DFT results

amorphous InGaZnO$_{4}$ cooled from the melt at 270 K/ps, Ga atom (bonded to 4 O; 3.75 Å from the defect) at an O vacancy (charge +2; the missing O was bonded to 1 In, 1 Ga and 1 Zn; nearest metals Zn at 1.7 Å, In at 2.1 Å, Ga at 2.9 Å, Zn at 3.2 Å and Zn at 3.5 Å)
functional: DFT (r2SCAN)
remark: not checked against measurements; a learned potential made the glass; includes a lasting rearrangement of the glass; without the cell's charged background, about 0.2 eV higher per unit of positive charge; with the core hole its sign may differ
initial-state Ga 1s binding energy relative to the average for gallium in the defect-free film: 0.28 eV
initial-state chemical shift of the Ga 1s XPS binding energy from the same atom's defect-free value: 0.22 eV